Computed values

ωB97M-V//r2SCAN+rVV10 gives the reaction Hf(NMe2)* + F* + Ga(NMe2)3(g) → Hf(NMe2)2* + GaF(NMe2)2(g) at the added Hf atom (originally bonded to 6 F) on HfF4(100) with a single HfF4 unit added (simulation cell with a 1.52 nm² cross-section parallel to the surface) (remark: not checked against measurements) a reaction energy of the ligand's uptake of 0.37 eV. ωB97M-V//r2SCAN+rVV10 gives the reaction Hf(THF)* + THF(g) → Hf(THF)2* at a top Hf atom (originally bonded to 6 F; already out on the surface, 6.3 Å from its lattice site) on F-covered monoclinic HfO2(-111), 18.3 F atoms/nm² (rebuilt surface structure, A_cell = 1.31 nm²) (remark: not checked against measurements; a state may be metastable; the surface has many rebuilt forms, and lower ones may exist; the surface is metastable, as it has a lower form) a reaction energy of the ligand's uptake of -1.86 eV.